Computed values

## Zr_Se in free-standing monolayer 2H-WSe2
rev-vdW-DF2 results
remark: not checked against measurements
formation energy when neutral (from hcp Zr and solid Se): 2.48 eV

## freestanding 2H-phase WS2 monolayer with one W atom replaced by Mo under 2% in-plane biaxial compression
r2SCAN+rVV10 results
remark: a lower bound, as the guest's own compounds aren't counted; not checked against measurements
formation energy when neutral (W-rich, with Mo from bcc Mo): -0.24 eV
formation energy when neutral (S-rich, with Mo from bcc Mo): -2.75 eV

## adatom of vanadium on free-standing monolayer 2H-MoS2
rev-vdW-DF2 results
remark: not checked against measurements
formation energy when neutral (from bcc V): 2.90 eV

## monolayer puckered SnSe (free-standing) containing Ga_Sn
HSE06 results
remark: not checked against measurements
formation energy when neutral (from solid Ga and α-Sn): 0.47 eV

## Te replacing one Se atom in an isolated Janus MoSSe monolayer of 2H type
r2SCAN+rVV10 results
remark: not checked against measurements
formation energy when neutral (from solid Te and solid Se): 0.85 eV